Simulation summary

## Cu$_2$NI [I$\bar{4}$m2, No. 119], neutral N vacancy defect, 36 atoms/cell
DFT (LDA) results
mean outward shift of the defect site's first shell of neighbours: -0.116 Å
largest shift of a host atom: 0.123 Å